Calculated properties

Q: What does DFT (r2SCAN) give for Dy2O3 (space group R-3c)?
A: The Dy 5d electron count per atom (filled states) is 1.2, the Dy 5d-band center vs. VBM (occupied states) is -1.95 eV, the O 2p electron count per atom (filled states) is 4.9 and the O 2p-band center vs. VBM (occupied states) is -1.31 eV.

Task: estimate the DFT (r2SCAN) result for Sc2V4Si3C3 (space group C2/c).
Answer: Sc 3d electron count per atom (filled states) 1.9, band center ε_3d − EF of occupied Sc states -2.75 eV, V 3d electron count per atom (filled states) 3.9, band center ε_3d − EF of occupied V states -2.70 eV, Si 3p electron count per atom (filled states) 3.0 and C 2p electron count per atom (filled states) 3.3

Q: What does DFT (r2SCAN) give for KAgSO4 (space group P31c)?
A: The O 2p electron count per atom (filled states) is 4.9 and the O 2p-band center vs. VBM (occupied states) is -3.51 eV.

Q: What does DFT (r2SCAN) give for SrPb2OsO6 (space group P21/c)?
A: The O 2p electron count per atom (filled states) is 4.9 and the band center ε_2p − EF of occupied O states is -3.79 eV.

Task: estimate the DFT (r2SCAN) result for LaPt4GaAl2 (space group R-3m).
Answer: Ga 4s electron count per atom (filled states) 1.1, band center ε_4s − EF of occupied Ga states -8.26 eV, Ga 4p electron count per atom (filled states) 2.2, band center ε_4p − EF of occupied Ga states -5.46 eV, Al 3p electron count per atom (filled states) 2.2 and band center ε_3p − EF of occupied Al states -4.02 eV

Q: What does r2SCAN+rVV10 give for C16H14ClNO4 (space group P-1)?
A: The C 2p electron count per atom (filled states) is 2.7, the C 2p-band center vs. VBM (occupied states) is -4.57 eV, the H 1s electron count per atom (filled states) is 0.7, the H 1s-band center vs. VBM (occupied states) is -4.55 eV, the O 2p electron count per atom (filled states) is 4.6 and the O 2p-band center vs. VBM (occupied states) is -2.95 eV.

Task: estimate the DFT (r2SCAN) result for Pb8O5(AsO4)2 (space group C2/m).
Answer: As 4p electron count per atom (filled states) 1.2, As 4p-band center vs. VBM (occupied states) -4.86 eV, O 2p electron count per atom (filled states) 4.9 and O 2p-band center vs. VBM (occupied states) -2.54 eV

Task: estimate the DFT (r2SCAN) result for TlBa2CuO5 (space group P4/mmm).
Answer: Cu 3d electron count per atom (filled states) 9.1, band center ε_3d − EF of occupied Cu states -2.76 eV, O 2p electron count per atom (filled states) 5.1 and band center ε_2p − EF of occupied O states -1.79 eV

Task: estimate the DFT (r2SCAN) result for RbNa6BiO6 (space group R-3m).
Answer: O 2p electron count per atom (filled states) 5.2 and O 2p-band center vs. VBM (occupied states) -0.96 eV

Q: What does r2SCAN+U give for PbNi6Mn2Te3O18 (space group P63/m)?
A: The O 2p electron count per atom (filled states) is 5.1 and the O 2p-band center vs. VBM (occupied states) is -3.37 eV.

Q: What does DFT (r2SCAN) give for Li2UO4 (space group Pnma)?
A: The U 6d electron count per atom (filled states) is 1.7, the U 6d-band center vs. VBM (occupied states) is -3.22 eV, the U 5f electron count per atom (filled states) is 2.5, the U 5f-band center vs. VBM (occupied states) is -1.76 eV, the O 2p electron count per atom (filled states) is 4.7 and the O 2p-band center vs. VBM (occupied states) is -2.06 eV.

Q: What does DFT (r2SCAN) give for Y4C2Sb (space group Cmcm)?
A: The Y 4d electron count per atom (filled states) is 1.9, the C 2p electron count per atom (filled states) is 3.4, the band center ε_2p − EF of occupied C states is -1.57 eV, the Sb 5s electron count per atom (filled states) is 1.5, the band center ε_5s − EF of occupied Sb states is -9.57 eV and the Sb 5p electron count per atom (filled states) is 3.9.

Q: What does DFT (r2SCAN) give for Ca2ScInO (space group P4/mmm)?
A: The O 2p electron count per atom (filled states) is 5.2 and the band center ε_2p − EF of occupied O states is -5.59 eV.

Q: What does r2SCAN+U give for Tm2V2O7 pyrochlore?
A: The Tm 5d electron count per atom (filled states) is 1.1, the Tm 5d-band center vs. VBM (occupied states) is -4.26 eV, the V 3d electron count per atom (filled states) is 2.9, the V 3d-band center vs. VBM (occupied states) is -3.44 eV, the O 2p electron count per atom (filled states) is 4.9 and the O 2p-band center vs. VBM (occupied states) is -3.56 eV.

Task: estimate the r2SCAN+U result for BaCuFeCmO5 (space group P4mm).
Answer: Ba 5p electron count per atom (filled states) 5.9, Ba 5p-band center vs. VBM (occupied states) -11.85 eV, Cu 3d electron count per atom (filled states) 9.2, Cu 3d-band center vs. VBM (occupied states) -4.29 eV, Fe 3d electron count per atom (filled states) 5.7 and Fe 3d-band center vs. VBM (occupied states) -6.06 eV

Task: estimate the DFT (r2SCAN) result for YMg2CBi (space group P4/mmm).
Answer: Y 4d electron count per atom (filled states) 2.2, C 2p electron count per atom (filled states) 4.1, band center ε_2p − EF of occupied C states -2.18 eV, Bi 6s electron count per atom (filled states) 1.7, band center ε_6s − EF of occupied Bi states -11.32 eV and Bi 6p electron count per atom (filled states) 4.3

Q: What does DFT (r2SCAN) give for ScZr2TiBi2 (space group I4mm)?
A: The Sc 3d electron count per atom (filled states) is 1.8, the band center ε_3d − EF of occupied Sc states is -1.87 eV, the Zr 4d electron count per atom (filled states) is 3.2, the band center ε_4d − EF of occupied Zr states is -1.51 eV, the Ti 3d electron count per atom (filled states) is 2.9 and the band center ε_3d − EF of occupied Ti states is -1.17 eV.

Task: estimate the DFT (r2SCAN) result for YSc3C2Se2 (space group P3m1).
Answer: Y 4d electron count per atom (filled states) 1.9, Sc 3d electron count per atom (filled states) 1.7, C 2p electron count per atom (filled states) 3.5, band center ε_2p − EF of occupied C states -1.67 eV, Se 4p electron count per atom (filled states) 4.7 and band center ε_4p − EF of occupied Se states -3.49 eV

Q: What does r2SCAN+rVV10 give for C15H10KNO5 (space group P21)?
A: The K 3p electron count per atom (filled states) is 6.0, the K 3p-band center vs. VBM (occupied states) is -11.27 eV, the C 2p electron count per atom (filled states) is 2.6, the C 2p-band center vs. VBM (occupied states) is -5.08 eV, the O 2p electron count per atom (filled states) is 4.7 and the O 2p-band center vs. VBM (occupied states) is -2.94 eV.

Q: What does r2SCAN+rVV10 give for CsCuTe (space group C2/m)?
A: The Te 5p electron count per atom (filled states) is 5.1 and the Te 5p-band center vs. VBM (occupied states) is -3.12 eV.

Q: What does DFT (r2SCAN) give for KTl2AgF8 (space group Pmmm)?
A: The Ag 4d electron count per atom (filled states) is 9.9, the Ag 4d-band center vs. VBM (occupied states) is -0.45 eV, the F 2p electron count per atom (filled states) is 5.6 and the F 2p-band center vs. VBM (occupied states) is -3.46 eV.

Q: What does r2SCAN+rVV10 give for La5AuS4 (space group C2/m)?
A: The La 5d electron count per atom (filled states) is 2.1, the band center ε_5d − EF of occupied La states is -2.96 eV, the La 4f electron count per atom (filled states) is 0.2, the band center ε_4f − EF of occupied La states is -2.72 eV, the Au 5d electron count per atom (filled states) is 9.5 and the band center ε_5d − EF of occupied Au states is -5.25 eV.

Q: What does r2SCAN+rVV10 give for CsTl2Zn2Cl7 (space group R32)?
A: The Cs 5p electron count per atom (filled states) is 6.0, the Cs 5p-band center vs. VBM (occupied states) is -5.99 eV, the Tl 6s electron count per atom (filled states) is 1.9, the Tl 6s-band center vs. VBM (occupied states) is -2.76 eV, the Tl 6p electron count per atom (filled states) is 0.8 and the Zn 3d electron count per atom (filled states) is 10.

Q: What does DFT (r2SCAN) give for L12 LuAl3 (space group Pm-3m)?
A: The Lu 5d electron count per atom (filled states) is 2.9, the band center ε_5d − EF of occupied Lu states is -2.70 eV, the Lu 4f electron count per atom (filled states) is 14, the band center ε_4f − EF of occupied Lu states is -4.63 eV, the Al 3p electron count per atom (filled states) is 2.0 and the band center ε_3p − EF of occupied Al states is -3.56 eV.

Task: estimate the DFT (r2SCAN) result for Nb2RuAu (space group P4/mmm).
Answer: Nb 4d electron count per atom (filled states) 4.2, band center ε_4d − EF of occupied Nb states -2.27 eV, Ru 4d electron count per atom (filled states) 7.3, band center ε_4d − EF of occupied Ru states -2.31 eV, Au 5d electron count per atom (filled states) 9.4 and band center ε_5d − EF of occupied Au states -5.69 eV

Task: estimate the DFT (r2SCAN) result for Zr6AgAu (space group Pm-3).
Answer: Zr 4d electron count per atom (filled states) 3.1, band center ε_4d − EF of occupied Zr states -1.22 eV, Ag 4d electron count per atom (filled states) 9.6, band center ε_4d − EF of occupied Ag states -5.13 eV, Au 5d electron count per atom (filled states) 9.4 and band center ε_5d − EF of occupied Au states -5.04 eV

Q: What does DFT (r2SCAN) give for Ho4RhIn (space group F-43m)?
A: The Ho 5d electron count per atom (filled states) is 2.0, the band center ε_5d − EF of occupied Ho states is -1.69 eV, the Rh 4d electron count per atom (filled states) is 8.4, the band center ε_4d − EF of occupied Rh states is -2.78 eV, the In 5s electron count per atom (filled states) is 1.1 and the band center ε_5s − EF of occupied In states is -5.85 eV.

Q: What does r2SCAN+rVV10 give for C12H15NO2 (space group P21)?
A: The C 2p electron count per atom (filled states) is 2.8, the C 2p-band center vs. VBM (occupied states) is -4.50 eV, the H 1s electron count per atom (filled states) is 0.7, the H 1s-band center vs. VBM (occupied states) is -4.94 eV, the O 2p electron count per atom (filled states) is 4.5 and the O 2p-band center vs. VBM (occupied states) is -3.84 eV.

Task: estimate the DFT (r2SCAN) result for gordonite (MgAl2(PO4)2(OH)2·8H2O).
Answer: O 2p electron count per atom (filled states) 5.1 and O 2p-band center vs. VBM (occupied states) -3.23 eV

Q: What does DFT (r2SCAN) give for Rb2PbCr2O8 (space group R-3m)?
A: The Rb 4p electron count per atom (filled states) is 6.0, the Rb 4p-band center vs. VBM (occupied states) is -8.44 eV, the Pb 6s electron count per atom (filled states) is 1.9, the Pb 6s-band center vs. VBM (occupied states) is -5.21 eV, the Pb 6p electron count per atom (filled states) is 0.7 and the Pb 6p-band center vs. VBM (occupied states) is -3.18 eV.

Task: estimate the DFT (r2SCAN) result for SrIr6Ge3Si (space group P-6m2).
Answer: Si 3p electron count per atom (filled states) 2.7 and band center ε_3p − EF of occupied Si states -5.58 eV

Q: What does DFT (r2SCAN) give for HfZrPd4In2 (space group P-6m2)?
A: The In 5s electron count per atom (filled states) is 1.2, the band center ε_5s − EF of occupied In states is -6.18 eV, the In 5p electron count per atom (filled states) is 2.3 and the band center ε_5p − EF of occupied In states is -2.91 eV.